DFT results

According to r2SCAN+rVV10, the removal of one surface atom as Ir(g) on Ir(100) slab, initially bare, with O surface coverage of 3.4 atoms per square nanometre (1.18 nm² supercell) (remark: not checked against measurements; an upper bound) has a removal energy at the easiest site found, with any ligands taken from the surface of 8.81 eV.

At the RPBE//r2SCAN+rVV10 level, the removal of one surface atom as WO2Cl2(g) on W(110), with half a layer of O in threefold hollows (2×1), after adsorbing 10.6 Cl per nm² (1.13 nm² cell) (remark: not checked against measurements; a rebuilt layer, which a real surface needn't reach; an upper bound) shows a removal energy at the easiest site found, with any ligands taken from the surface of 1.15 eV.

According to rev-vdW-DF2//r2SCAN+rVV10, the removal of one surface atom as GeCl4(g) on Ge(110) with top-site H termination (one H per top Ge atom) and 8.8 Cl per nm² substituted for H (1.36 nm² supercell) (remark: not checked against measurements; an upper bound) has a removal energy at the easiest site found, with any ligands taken from the surface of 1.09 eV.

According to rev-vdW-DF2//r2SCAN+rVV10, the removal of one surface atom as NbO2(g) on initially bare (100) surface of NbN after N→O exchange of 2.6 per nm² (0.78 nm² supercell) (remark: not checked against measurements; a rebuilt layer, which a real surface needn't reach; an upper bound) has a removal energy at the easiest site found, with any ligands taken from the surface of 7.53 eV.